a-In–Ga–Zn–O with cation ratio In:Ga:Zn = 1:2:1, O atom (bonded to 2 In and 1 Zn; 3.29 Å from the defect) at an O vacancy (charge 0; the missing O was bonded to 1 In and 2 Ga; nearest metals Ga at 1.6 Å, In at 1.9 Å, Ga at 2.4 Å, Zn at 2.8 Å and In at 3.6 Å) by r2SCAN meta-GGA (remark: not checked against measurements; a learned potential made the glass; with the core hole its sign may differ) → O 1s binding energy shift without final-state effects, relative to the O average in the defect-free film -0.71 eV, initial-state ΔBE(O 1s) vs. the same atom without the defect -0.29 eV
rhombohedral perovskite LaAlO3, P at an interstitial site, atoms exchanged with reservoirs of the pure elements by HSE06 hybrid DFT (remark: a lower state may be missing; an unsure finite-size correction; not checked against measurements) → charge-state +5 formation energy (E_F at the VB maximum) -6.05 eV